Simulation summary

| Compound | Symmetry | Method | Remark | Enthalpy of formation [eV atom⁻¹] |
|---|---|---|---|---|
| MgGaAlS3Te | P1 | r2SCAN | - | -1.07 |
| Nb3Mo4 | R-3 | PBEsol | - | -0.12 |
| La9Ga4 | I4/m | MACE-MPA-0 (machine-learned potential) | - | -0.40 |
| Nb2CrMn | Fm-3m | r2SCAN | - | 0.10 |
| SrSb2 | P21/m | OFR2 | doubtful: it includes the strain energy of another functional's geometry | -0.74 |
| MgInBi | Pnma | r2SCAN | - | -0.13 |
| SrPd2Bi | Pna21 | PET-OMAD-S (machine-learned potential) | - | -0.63 |
| Tl2ZrBr6 | C2/m | TM | doubtful: it includes the strain energy of another functional's geometry | -1.37 |